DFT results

hybrid DFT (HSE06) predicts that Li substituting for Mg in MgO (lowest-energy configuration for each charge state) (remark: the supercell may bias an open shell's anisotropy; not checked against measurements) has a change in charged-state formation energy at EF = VBM, q = +1, hydrostatic ΔV/V = -1.5% of 21 meV, a change in charged-state formation energy at EF = VBM, q = +1, hydrostatic ΔV/V = +1.5% of -25 meV, a formation enthalpy change of the defect in charge state +1 with uniaxial loading along [110] to -1% strain, preferred orientation, Fermi energy at the valence-band edge of 14 meV and a formation enthalpy change of the defect in charge state +1 with uniaxial loading along [110] to +1% strain, preferred orientation, Fermi energy at the valence-band edge of 11 meV.